Simulation summary

1. cubic BaSnO3 in Pm-3m, No. 221: a fit to the RPA's screening (on r2SCAN's bands) screening wave vector 1.43 Å⁻¹
2. K4Ti3S14 in C2/c, No. 15: a fit to the RPA's screening (on r2SCAN's bands) screening wave vector 1.21 Å⁻¹
3. Ca7Pb2Ge7F48 in R3, No. 146: a fit to the RPA's screening (on r2SCAN's bands) screening wave vector 1.38 Å⁻¹
4. Bi2Ge3O9 in P63/m, No. 176: a fit to the RPA's screening (on r2SCAN's bands) screening wave vector 1.30 Å⁻¹
5. La3Bi9O16(NO3)4 in Pmm2, No. 25: a fit to the RPA's screening (on r2SCAN's bands) screening wave vector 1.31 Å⁻¹
6. SrIn2S4 in Fddd, No. 70: a fit to the RPA's screening (on r2SCAN's bands) screening wave vector 1.23 Å⁻¹
7. NaNbO3 in P212121, No. 19: a fit to the RPA's screening (on r2SCAN's bands) screening wave vector 1.36 Å⁻¹
8. LiCu3Zr2O6 in C2/m, No. 12: a fit to the RPA's screening (on r2SCAN's bands) screening wave vector 1.33 Å⁻¹
9. Ag3Sn5P6 in I-42m, No. 121: a fit to the RPA's screening (on r2SCAN's bands) screening wave vector 1.22 Å⁻¹
10. V2W2O11 in C2/m, No. 12: a fit to the RPA's screening (on r2SCAN's bands) screening wave vector 1.29 Å⁻¹
11. HgBeS2 in I-42d, No. 122: a fit to the RPA's screening (on r2SCAN's bands) screening wave vector 1.28 Å⁻¹
12. wurtzite AgI: a fit to the RPA's screening (on r2SCAN's bands) screening wave vector 1.19 Å⁻¹
13. Ga2S3 in Imm2: a fit to the RPA's screening (on r2SCAN's bands) screening wave vector 1.25 Å⁻¹
14. KAgZrSeS2 in P21/m, No. 11: a fit to the RPA's screening (on r2SCAN's bands) screening wave vector 1.25 Å⁻¹
15. BeAl2O4 in P-3m1, No. 164: a fit to the RPA's screening (on r2SCAN's bands) screening wave vector 1.52 Å⁻¹
16. Ba2SrH4Cl2 in I4/mmm, No. 139: a fit to the RPA's screening (on r2SCAN's bands) screening wave vector 1.25 Å⁻¹